At the r²SCAN level, RuRh4Ti5 [P4/mmm] (remark: without LO-TO splitting) shows a highest phonon wavenumber at q = 0 (without LO–TO splitting) of 299 1/cm.